First-principles data

Compound  Symmetry  Method  Surface formation energy [J/m^2]
Bi2OCl2F2(10-1) surface  C2/m  r2SCAN+rVV10  0.3